Simulation summary

| Crystal | Symmetry | Case | Method | Remark | Result |
|---|---|---|---|---|---|
| perovskite BaTiO3 with 1 Ba replaced by Y and 1 Ti by Al in a supercell of 8 formula units | - | one special quasirandom structure, stress-free, monoclinic Cm | r²SCAN+rVV10 | not checked against measurements | mean bond length of Ba 2.814 Å; shortest bond of Ba 2.728 Å; effective coordination number of Ba 11.9; largest displacement of Ba from its ideal site 0.10 Å; mean bond length of Y 2.456 Å; shortest bond of Y 2.307 Å |
| clean, distorted cubic TaN(100) surface | - | surface Ta atom (bonded to 5 N, and to Cl of the adsorbate; 0.6 Å below the adsorbate-free surface's top heavy atom; one of 3 alike) beside intact adsorbed SiCl4, adsorbate coverage of 0.65 per nm² | r²SCAN+rVV10 | the thin slab distorts; the surface is metastable, as it has a lower form; partly dissociated, with a bond stretched by over 18%; at best metastable, as a reacted form is lower | shortest bond length Ta-N 2.17 Å; longest bond length Ta-N 2.37 Å; bond length Ta-Cl (to the adsorbate) 2.50 Å |
| non-crystalline SiO2 bearing 4.1 fluorine atoms per nm² | - | etch step (*O)SiF3 + HF(g) → *OH + SiF4(g) (HF breaking the last Si-O back bond; once the site has reacted with 2 HF), Si site, reactant r(Si-F) = 1.56, 1.57, 1.57 Å and r(Si-O) = 1.60 Å, rupture of the 1.60 Å bond, A_cell = 1.45 nm² | r²SCAN+rVV10 | one patch of a glass that a learned potential made; one site of one small amorphous model; the surface is metastable, as it has a lower form; charges from the smooth valence density | Bader charge of the reacting O atom at the transition state -1.56 e; Bader charge of the reacting Si atom at the transition state 3.29 e; Bader charge of the reacting F atom at the transition state -0.79 e; Bader charge of the reacting H atom at the transition state 0.71 e |
| MoN | Pnma | P trapped at a vacancy of Mo | r²SCAN | not checked against measurements; the small cell strains the interstitial, raising its energy | log10 of the vacancies per host atom needed to trap half of the P (100 °C) -25.8; log10 of the vacancies per host atom needed to trap half of the P (400 °C) -14.3; log10 of the vacancies per host atom needed to trap half of the P (800 °C) -9.0 |
| CH3CH(CH3)O* dissociation to CH3CHCH3* + O* on the Ti5Si3(0001) surface exposing both Si and Ti | - | - | RPBE//rev-vdW-DF2 | the program warned about an electronic state | activation barrier from the adsorbed reactant 0.61 eV |
| gaseous SiF | - | name: fluorosilylidyne radical | binary-encounter-Bethe (BEB) theory on G0W0 levels//ωB97X-D3(BJ) | not checked against measurements | electron-impact ionization rate coefficient (Maxwellian electrons, kT = 2 eV) 4.5e-16 m³/s; electron-impact ionization rate coefficient (Maxwellian electrons, kT = 3 eV) 2.3e-15 m³/s; electron-impact ionization rate coefficient (Maxwellian electrons, kT = 5 eV) 1e-14 m³/s; electron-impact ionization rate coefficient (Maxwellian electrons, kT = 10 eV) 4e-14 m³/s |
| diamond-cubic Ge | - | (Al_Ge–N_Ge) defect complex, at the measured lattice, charge -1, spin 1/2, about Cs symmetry, nucleus: N with 1 Al at 1.90 Å and 2 Ge at 1.94 to 1.95 Å, part of the defect, 2.87 Å from the atom with the most spin | PBEsol on HSE06 geometries | this charge is never the stable one; the sign means little, as η is near 1 | quadrupole coupling eQVzz/h of ¹⁴N -2.24 MHz |
| oxygen ingress at the stepped (10-15) face of ruthenium | - | O coverage 14.8 nm⁻² (15 per cell), least strongly bound atom, lowest-energy adsorption site → lowest-energy subsurface site (depth ≤ 2.15 Å), others stay on the surface | RPBE + harmonic transition-state theory on rescaled rev-vdW-DF2 geometries and vibrations | not checked against measurements; the highest saddle may be that of a move along the surface | log10 of the rate constant in s⁻¹ (200 °C) -10.3; log10 of the rate constant in s⁻¹ (300 °C) -6.2; log10 of the rate constant in s⁻¹ (400 °C) -3.4 |
| C on O's site with added F near the interface of amorphous HfO2 on amorphous InGaZnO4 | - | 3.1 Å into the amorphous InGaZnO4 from interface 1 | HISS | one site in one model; includes a wider rearrangement of the stack; an unsure charge correction; not checked against measurements | binding energy (positive if bound) relative to a free F atom (Fermi level at the VBM of amorphous InGaZnO4) 1.16 eV; binding energy (positive if bound) relative to a free F atom (Fermi level at mid-gap of amorphous InGaZnO4) 2.93 eV; binding energy (positive if bound) relative to a free F atom (Fermi level at the CBM of amorphous InGaZnO4) 4.71 eV |
| dissociation step *CHC(CF3)(O)O → *CF3C(O)O + *CH on the (100) facet of Ir | - | - | harmonic transition-state theory on optB88-vdW//rev-vdW-DF2 | the same calculation in rev-vdW-DF2 missed its lab check on barriers | log10 of the forward rate constant in s⁻¹ (200 °C) 7.9; log10 of the forward rate constant in s⁻¹ (300 °C) 8.9; log10 of the forward rate constant in s⁻¹ (400 °C) 9.6; log10 of the backward rate constant in s⁻¹ (300 °C, per site at unit coverages) -2.4 |
| sapphire (Al2O3) | - | (La_Al–Vac_O) defect complex, charge -1, spin 1/2, about C1 symmetry, nucleus: O with 4 Al at 1.85 to 2.08 Å, 2.95 Å from the atom with the most spin | r²SCAN on HSE06 geometries | in a test radical the isotropic part was over 25% off the all-electron value | isotropic ¹⁷O hyperfine coupling a -32.8 MHz; axial ¹⁷O hyperfine coupling b (A∥ = a + 2b) -3.89 MHz |
| dissociation of adsorbed CH2CCH(CH2)O into adsorbed CH2CH(O)CCH and H on Rh(100) | - | - | optB88-vdW//rev-vdW-DF2 | not checked against measurements | reaction energy (each species adsorbed separately) -0.32 eV |
| La-substituted m-phase HfO2 (P21/c) with a La cation fraction of 6.25% and a compensating O-vacancy fraction of 1.56% | - | +3% biaxial strain relative to the polar phase's (001) plane, lowest-energy orientation for this phase, one Hf30La2O63 SQS cell | HSE06 on r²SCAN+rVV10 geometries | not checked against measurements | highest filled level relative to the polar Pca21 film's (aligned at the anions) 0.07 eV; lowest empty level relative to the polar Pca21 film's (aligned at the anions) 0.18 eV |
| one Br atom on free-standing graphene with a single C vacancy whose 3 rim atoms are replaced by N | - | - | transition-state theory on RPBE-D3(0) on r²SCAN+rVV10 geometries | not checked against measurements; bonds of the sheet break open; the atom probably desorbs more easily than it passes; rough, by a factor of ten or more; no tunnelling | log10 of the rate of crossing the barrier through the sheet in s⁻¹ (from where it lands, 25 °C) -94.3; log10 of the rate of crossing the barrier through the sheet in s⁻¹ (from where it lands, 400 °C) -35.4 |
| single Al adatom at a B-type step on Al(111) with Bi in every other edge site | - | - | RPBE | the same calculation in r2SCAN+rVV10 missed its lab check on barriers; it may sink or react before it hops; the added element's arrangement is assumed | hopping barrier on the upper terrace 0.126 eV |
| 4H-SiC | P63mc | B on Si's site next to interstitial O, 4H polytype, charge -1, Cs symmetry, local vibrational mode: the 2nd highest of 5, mostly of atoms other than the defect's B and O | PBEsol at r²SCAN's lattice | may lie within the host's longitudinal optical band | harmonic wavenumber 975 cm-1 |
| interstitially incorporated Ti close to where the SiO2 film meets the Si(001) substrate in model 2 | - | 1.0 Å into the Si from interface 1, bonded to 3 O + 1 Si at charge +2, bonded to 3 O + 1 Si at charge -1 | HSE | one site in one model | net spin moment (charge state -1) 1 μB; length of the Ti atom's shortest bond, to O (charge state -1) 1.796 Å; intrinsic atomic orbital (IAO) charge of the Ti atom (charge state -1) 1.26 e; largest Hirshfeld spin of one atom, on Ti (charge state -1) 0.91 μB |
| ordered Hf0.5Zr0.5O2 | Pc, monoclinic | (C_O–Mg_Hf) defect complex, polar orthorhombic phase, Hf and Zr in alternate (001) planes, charge -1, spin 1/2, on the O site with 2 Hf and 1 Zr at a mean 2.11 Å, about C1 symmetry, nucleus: Zr with 7 O at 2.02 to 2.28 Å and 1 C at 2.54 Å, 2.54 Å from the atom with the most spin | HSE | the isotropic part is numerically unsure by about 3 MHz; the isotropic part lacks core polarization | isotropic ⁹¹Zr hyperfine coupling a 8.26 MHz |
| dissociation of adsorbed cyclo[C(CH2CH3)(SiH)CHCHCHCH] into cyclo[C(CH2CH3)(Si)CHCHCHCH]* and H* on Co/Si-terminated CoSi2(110) | - | - | rev-vdW-DF2 | not checked against measurements | reaction energy (each species adsorbed separately) -0.07 eV |
| freestanding HfO2 membrane with (100) faces and 6 cation layers, derived from the polar oIII polymorph (Pca2_1) | - | polarization along c, H2O adsorbed on both sides, 2 per side per 25 Å² surface cell | r²SCAN+rVV10 | this method missed its lab check; the bare film is only metastable | energy change from the bare film (per H2O taken up, negative if favorable) -1.606 eV |
| 2H-MoTe2 (P63/mmc) substitutionally doped with niobium to 2.6×10²⁰ cm⁻³ (2% of the molybdenum sites) | - | layered bulk crystal, periodic neutral dopants, pristine r2SCAN+rVV10 cell, no SOC | TASK on r²SCAN+rVV10 geometries | the same calculation in HSE06 missed its lab check | optical effective mass along c (undoped host with as many holes in rigid bands) 1.67 m_e; optical effective mass perpendicular to c (undoped host with as many holes in rigid bands) 0.932 m_e |
| Ni(CH2CHCH2)Cp adsorbed on Si-terminated NiSi2(111) precovered with 15.6 Ni per nm² | - | slab cell with a surface area of 1.15 nm² | r²SCAN+rVV10//rev-vdW-DF2 | the same calculation in rev-vdW-DF2 missed its lab check on clean surfaces; it binds differently on the clean surface | change in adsorption energy from the clean surface (positive if weaker) -0.88 eV |
| decomposition of SiF2I2* into SiFI2* and F* over Ni/Si-terminated NiSi(010) (lattice constants ordered b < a < c) | - | - | harmonic transition-state theory on RPBE//rev-vdW-DF2 | the path may rise further; only an estimate, as no saddle converged; the reactant is unbound in this method, so this means little | log10 of the forward rate constant in s⁻¹ (200 °C) 8.5; log10 of the forward rate constant in s⁻¹ (300 °C) 9.1; log10 of the forward rate constant in s⁻¹ (400 °C) 9.5 |
| TiSi | Pnma | free-standing 1.45 nm thick (010) film, 8 atomic layers, 300 K, current along [100] | PBEsol on rescaled r²SCAN geometries | not checked against measurements | ballistic conductance per width 3.97 G₀/nm; ballistic conductance per cross-sectional area 0.213 ×10¹⁵ S/m²; ratio to the bulk's ballistic conductance per area 0.839; ratio to the bulk's conductivity (at the same constant relaxation time) 0.482 |
| rutile GeO2 | P42/mnm, tetragonal | (Ga_Ge–Ga_Ge) defect complex, lowest-energy configuration for each charge state | HSE | the supercell may bias an open shell's anisotropy; not checked against measurements | lowest principal value of the elastic dipole (positive if it expands the crystal) (charge -1, Fermi level at the valence band top) 5.4 eV; middle principal value of the elastic dipole (positive if it expands the crystal) (charge -1, Fermi level at the valence band top) 13.3 eV; highest principal value of the elastic dipole (positive if it expands the crystal) (charge -1, Fermi level at the valence band top) 14.5 eV |
| Nb | Im-3m, cubic | (N_i–Vac_Nb) defect complex | r²SCAN | - | relaxation volume (216-site supercell) -3.3 Å³; distance from the defect atom to the nearest Nb atom 2.12 Å; distance from the N defect atom to the center of the vacant site 1.64 Å; Bader charge of the N defect atom -1.65 e |
| pristine Au(111) | - | ordered monolayer of the carboxylic acid C12H24O3 (R-COOH → RCOO* + ½ H2, R = 11-hydroxyundecyl), 4.58 molecules/nm², 1 per cell | r²SCAN+rVV10 on rev-vdW-DF2 geometries | not checked against measurements; without the herringbone reconstruction | reaction energy per molecule (from the uncoated surface and the gas, negative if favourable) -0.77 eV; work function of the uncoated surface 5.25 eV |
| Ge–Si oxidation reaction between HO2⁻ and the GeH2F–SiH3 molecular cluster model of SiGe in aqueous solution | - | explicit solvation by 3 extra waters, 1 molar etchant, oxidation in more than one elementary step | ωB97M-V/SMD//B3LYP-D4 | this method missed its lab check; counts from a minimum that may not be reached; ωB97M-V's barriers for Ge and SiGe are far above those from measured etch rates | Gibbs energy barrier at 25 °C (largest rise from the reactants or any minimum reached first, even off the path) 37.8 kJ/mol; log10 of the Eyring rate per bond in s⁻¹ (25 °C, 1 mol/L of etchant) 6.2; log10 of the second-order Eyring rate constant per bond in L mol⁻¹ s⁻¹ (25 °C, dilute limit) 9.3 |
| reaction Ni(CH2CHCH2)(Cp)* + H* → Ni(CH2CHCH2)* + CpH* on Ni-terminated δ-Ni2Si(100) (axes b < a < c) | - | - | harmonic transition-state theory on r²SCAN+rVV10//rev-vdW-DF2 | the same calculation in rev-vdW-DF2 missed its lab check on barriers; an adsorbate's ring lies on the surface, and has nearly left its metal | log10 of the forward rate constant in s⁻¹ (200 °C, per site at unit coverages) 6.2; log10 of the forward rate constant in s⁻¹ (300 °C, per site at unit coverages) 7.3; log10 of the forward rate constant in s⁻¹ (400 °C, per site at unit coverages) 8.1 |
| the product complex of the gas-phase ligand exchange Mo((CH3)3CN)2(N(CH3)2)2 + SiH2Cl2 → MoH((CH3)3CN)2(N(CH3)2) + SiHCl2N(CH3)2 | - | singlet | ωB97X-D3(BJ) | - | entropy at 298 K and 1 bar relative to the separated reactants -232.4 J/(mol K); N-Si distance (additional bond between the two reactants) 1.95 Å; N-Si Mayer bond order (additional bond between the two reactants) 0.67; total Hirshfeld charge on the first reactant's atoms 0.25 e |
| the aqueous cleavage of the Si-Cl bond of Si(SiH3)3-Cl (a cluster model of silicon after a halogen's etch) by HF2⁻ | - | 2 further explicit waters, etchant at 1 mol/L, associative path | ωB97M-V/C-PCM//B3LYP-D4 | this method missed its lab check; no saddle was found, so a constrained structure stands in for it | Gibbs energy of the second transition state relative to the separated reactants (Si-Cl breaks, 25 °C) -18.1 kJ/mol |
| hydroxylated anatase TiO2(001), with 4.7 terminal OH per nm² | - | surface O atom (bonded to H and 2 Ti; 1.2 Å below the adsorbate-free surface's top heavy atom) beside intact adsorbed MoF6, coverage 0.78 per nm² | r²SCAN ΔSCF on r²SCAN+rVV10 geometries | its lab check passed, but had no case like this; the real surface's full reconstruction is left out; at best metastable, as a reacted form is lower | core-level O 1s binding energy (from the vacuum level of the adsorbate-free surface, calibrated to one measured line) 537.18 eV; core-level O 1s binding-energy shift (relative to the substrate's own line) 1.53 eV; initial-state part of the O 1s shift (relative to the substrate's own line) 0.41 eV; final-state (screening) part of the O 1s shift (relative to the substrate's own line) 1.12 eV |